Computed values

Within DFT-r2SCAN, an isolated 1.18 nm thick (001) slab of niobium monoarsenide in I4$_{1}$md, #109 (8 atomic layers, unlike faces with the top one Nb-terminated, 300 K, current along the less conductive in-plane <100> axis, by projection on atomic spheres) (remark: magnetic here, unlike the bulk, perhaps spuriously) is found to have a share of the ballistic conductance (layer 1 from the top, Nb) of 31.9 %, a share of the ballistic conductance (layer 2 from the top, As) of 2.5 %, a share of the ballistic conductance (layer 3 from the top, Nb) of 17.1 %, a share of the ballistic conductance (layer 4 from the top, As) of 2.1 %, a share of the ballistic conductance (layer 5 from the top, Nb) of 14.7 % and a share of the ballistic conductance (layer 6 from the top, As) of 2.5 %.

A free-standing 2.97 nm thick (111) film of CoSi2 in Fm-3m (29 atomic layers, both faces Si-terminated and cut 1.53 Å above the next Si layer, 300 K, current along [10-1], by projection on atomic spheres) was studied in DFT-r2SCAN, where its share of the ballistic conductance (layer 19 from the top, Si) equals 1.1 %, its share of the ballistic conductance (layer 20 from the top, Si) equals 1.1 %, its share of the ballistic conductance (layer 21 from the top, Co) equals 8.7 %, its share of the ballistic conductance (layer 22 from the top, Si) equals 1.2 %, its share of the ballistic conductance (layer 23 from the top, Si) equals 1.1 % and its share of the ballistic conductance (layer 24 from the top, Co) equals 8.0 %.

A free-standing 1.75 nm thick (100) film of CoSi in P213 (32 atomic layers, both faces Co/Si-terminated and cut 0.87 Å above the next Co/Si layer, 300 K, current along the more conductive in-plane <100> axis, by projection on atomic spheres) was studied in DFT-r2SCAN (remark: magnetic here, unlike the bulk, perhaps spuriously; functionals differ widely on its moments), where its share of the ballistic conductance (layer 25 from the top, Co) equals 7.9 %, its share of the ballistic conductance (layer 26 from the top, Si) equals 0.6 %, its share of the ballistic conductance (layer 27 from the top, Si) equals 0.5 %, its share of the ballistic conductance (layer 28 from the top, Co) equals 7.9 %, its share of the ballistic conductance (layer 29 from the top, Co) equals 13.4 % and its share of the ballistic conductance (layer 30 from the top, Si) equals 1.5 %.

Within DFT-r2SCAN, an isolated 5.01 nm thick (100) slab of copper in Fm$\bar{3}$m, #225 (28 atomic layers, 300 K, current along [011], by projection on atomic spheres) is found to have a share of the ballistic conductance (layer 7 from the top) of 3.6 %, a share of the ballistic conductance (layer 8 from the top) of 3.6 %, a share of the ballistic conductance (layer 9 from the top) of 3.6 %, a share of the ballistic conductance (layer 10 from the top) of 3.6 %, a share of the ballistic conductance (layer 11 from the top) of 3.6 % and a share of the ballistic conductance (layer 12 from the top) of 3.6 %.

An isolated 1.29 nm thick (100) slab of nickel monoaluminide in Pm$\bar{3}$m, #221 (9 atomic layers, both faces Al-terminated, with 6.1 O atoms/nm² adsorbed in an ordered layer on the top face, 300 K, current along [010], by projection on atomic spheres) was studied in DFT-r2SCAN, where its share of the ballistic conductance (on the adsorbed O) equals 2.5 %, its share of the ballistic conductance (layer 1 from the top, Al) equals 2.4 %, its share of the ballistic conductance (layer 2 from the top, Ni) equals 22.6 %, its share of the ballistic conductance (layer 3 from the top, Al) equals 2.1 %, its share of the ballistic conductance (layer 4 from the top, Ni) equals 23.9 % and its share of the ballistic conductance (layer 5 from the top, Al) equals 2.1 %.

A freestanding [111]-oriented nanowire, 1.56 nm in diameter, of AlIr in Pm$\bar{3}$m, #221 (74 atoms per repeat, as Al37Ir37, 300 K, current along the wire, by projection on atomic spheres) was studied in DFT-r2SCAN (remark: the k-mesh may miscount a channel), where its share of the ballistic conductance (on the undercoordinated atoms) equals 69.0 %.

Within DFT-r2SCAN, a free-standing 1.11 nm thick (0001) film of MoP in P-6m2 (7 atomic layers, both faces Mo-terminated, with 5.5 N atoms/nm² adsorbed in an ordered layer on the top face, 300 K, current along [11-20], by projection on atomic spheres) is found to have a share of the ballistic conductance (on the adsorbed N) of 1.1 %, a share of the ballistic conductance (layer 1 from the top, Mo) of 20.7 %, a share of the ballistic conductance (layer 2 from the top, P) of 1.5 %, a share of the ballistic conductance (layer 3 from the top, Mo) of 21.1 %, a share of the ballistic conductance (layer 4 from the top, P) of 1.5 % and a share of the ballistic conductance (layer 5 from the top, Mo) of 24.8 %.

Within DFT-r2SCAN, a free-standing 0.99 nm diameter [111] nanowire of Nb in Im-3m (12 atoms per repeat, 300 K, current along the wire, by projection on atomic spheres) (remark: the relaxation wasn't fully converged; magnetic here, unlike the bulk, perhaps spuriously; functionals differ widely on its moments) is found to have a share of the ballistic conductance (on the undercoordinated atoms) of 88.0 %.

An isolated 0.51 nm thick (10$\bar{1}$0) slab of tungsten monocarbide in P$\bar{6}$m2, #187 (4 atomic layers, unlike faces with the top one C-terminated, 300 K, current along [0001], by projection on atomic spheres) was studied in DFT-r2SCAN (remark: magnetic here, unlike the bulk, perhaps spuriously; functionals differ widely on its moments), where its share of the ballistic conductance (layer 1 from the top, C) equals 6.7 %, its share of the ballistic conductance (layer 2 from the top, W) equals 18.4 %, its share of the ballistic conductance (layer 3 from the top, C) equals 6.5 % and its share of the ballistic conductance (layer 4 from the top, W) equals 68.4 %.

An isolated 0.73 nm thick (11$\bar{2}$0) slab of tantalum(III) nitride in P$\bar{6}$m2, #187 (5 atomic layers, 300 K, current along [0001], by projection on atomic spheres) was studied in DFT-r2SCAN (remark: magnetic here, unlike the bulk, perhaps spuriously; functionals differ widely on its moments; very sensitive to the Fermi level), where its share of the ballistic conductance (layer 1 from the top, Ta/N) equals 30.9 %, its share of the ballistic conductance (layer 2 from the top, Ta/N) equals 15.0 %, its share of the ballistic conductance (layer 3 from the top, Ta/N) equals 8.6 %, its share of the ballistic conductance (layer 4 from the top, Ta/N) equals 15.0 % and its share of the ballistic conductance (layer 5 from the top, Ta/N) equals 30.5 %.

A free-standing 0.57 nm thick (110) film of CuAl2 in I4/mcm (5 atomic layers, both faces Al-terminated and cut 1.35 Å above the next Al layer, with 4.9 H atoms/nm² adsorbed in an ordered layer on the top face, 300 K, current along [001], by projection on atomic spheres) was studied in DFT-r2SCAN, where its share of the ballistic conductance (on the adsorbed H) equals 1.2 %, its share of the ballistic conductance (layer 1 from the top, Al) equals 17.7 %, its share of the ballistic conductance (layer 2 from the top, Al) equals 6.7 %, its share of the ballistic conductance (layer 3 from the top, Cu) equals 45.9 %, its share of the ballistic conductance (layer 4 from the top, Al) equals 7.7 % and its share of the ballistic conductance (layer 5 from the top, Al) equals 20.7 %.

An isolated 1.41 nm thick (10$\bar{1}$0) slab of elemental ruthenium in P6$_{3}$/mmc, #194 (12 atomic layers, both faces Ru-terminated and cut 0.78 Å above the next layer, 300 K, current along [1-210], by projection on atomic spheres) was studied in DFT-r2SCAN (remark: magnetic here, unlike the bulk, perhaps spuriously; functionals differ widely on its moments), where its share of the ballistic conductance (layer 1 from the top) equals 10.1 %, its share of the ballistic conductance (layer 2 from the top) equals 9.7 %, its share of the ballistic conductance (layer 3 from the top) equals 8.1 %, its share of the ballistic conductance (layer 4 from the top) equals 7.0 %, its share of the ballistic conductance (layer 5 from the top) equals 7.1 % and its share of the ballistic conductance (layer 6 from the top) equals 8.0 %.